First-principles data

* hexagonal SnTi2 (P6_3/mmc): DFT-PBEsol (remark: doubtful) density of states within about 0.2 eV of the Fermi level 0.566 states/eV per atom
* V2Ti3C5, (010) film, thickness ≈ 8 Å, Ta substituted for the outermost Ti: DFT-PBEsol density of states within about 0.2 eV of the Fermi level 0.401 states/eV per atom
* MoPd3 (R-3m), (11-20) surface, 11.0 Å film: DFT-HSE06 density of states within about 0.2 eV of the Fermi level 0.636 states/eV per atom
* Sc4AgZn (P4/mmm), (110) surface, 4.6 Å film: HSEsol density of states within about 0.2 eV of the Fermi level 0.717 states/eV per atom
* tetragonal NbScGe(001) surface (I4/mmm), d_slab = 22.2 Å: DFT-HSE06 density of states within about 0.2 eV of the Fermi level 0.635 states/eV per atom
* tetragonal Au6NiPd(100) surface (I4/mmm), d_slab = 8.1 Å: DFT-PBEsol (remark: doubtful) density of states within about 0.2 eV of the Fermi level 0.661 states/eV per atom
* hexagonal InRh2Ba(10-10) surface (P6_3/mmc), d_slab = 12.0 Å: DFT-HSE06 density of states within about 0.2 eV of the Fermi level 0.224 states/eV per atom
* Mg4Pt2InAl (P-6m2), (11-20) surface, 6.7 Å film: DFT-PBEsol density of states within about 0.2 eV of the Fermi level 0.521 states/eV per atom